In6Al29P36H3 (P3m1)
functional: derived from HSE06, and from the study of doping limits (r2SCAN, against HSE06's band edges)
separation of the n-type and p-type Fermi-level pinning energies: 0.58 eV

RbGaGe4Se10 (No. 2)
functional: derived from HSE06, and from the study of doping limits (r2SCAN+rVV10, against HSE06's band edges)
separation of the n-type and p-type Fermi-level pinning energies: 1.15 eV

Sr3P2H4 (No. 12)
functional: derived from HSE06, and from the study of doping limits (r2SCAN+rVV10, against HSE06's band edges)
separation of the n-type and p-type Fermi-level pinning energies: 0.91 eV

rock-salt YN (No. 225)
functional: derived from HSE06, and from the study of doping limits (r2SCAN, against HSE06's band edges)
separation of the n-type and p-type Fermi-level pinning energies: 3.45 eV

Al35P36H3 (P3m1)
functional: derived from HSE06, and from the study of doping limits (r2SCAN, against HSE06's band edges)
separation of the n-type and p-type Fermi-level pinning energies: 0.50 eV

AgZn2GaS4 (No. 121)
functional: derived from HSE06, and from the study of doping limits (r2SCAN, against HSE06's band edges)
separation of the n-type and p-type Fermi-level pinning energies: 1.28 eV

RhTaO4 (No. 109)
functional: derived from HSE06, and from the study of doping limits (r2SCAN, against HSE06's band edges)
separation of the n-type and p-type Fermi-level pinning energies: 0.95 eV

MgGa2S4 (R-3m)
functional: derived from HSE06+D3, and from the study of doping limits (r2SCAN+rVV10, against HSE06's band edges)
separation of the n-type and p-type Fermi-level pinning energies: 1.43 eV

AgAuTeS3 (No. 11)
functional: derived from HSE06, and from the study of doping limits (r2SCAN, against HSE06's band edges)
separation of the n-type and p-type Fermi-level pinning energies: 1.35 eV

Mg6NbSb2N9 (C2/m)
functional: derived from HSE06, and from the study of doping limits (r2SCAN+rVV10, against HSE06's band edges)
separation of the n-type and p-type Fermi-level pinning energies: 0.43 eV

CuAl5Te8 (No. 5)
functional: derived from HSE06, and from the study of doping limits (r2SCAN+rVV10, against HSE06's band edges)
separation of the n-type and p-type Fermi-level pinning energies: 0.95 eV

Li2MgSnSe4 (No. 31)
functional: derived from HSE06, and from the study of doping limits (r2SCAN+rVV10, against HSE06's band edges)
separation of the n-type and p-type Fermi-level pinning energies: 1.10 eV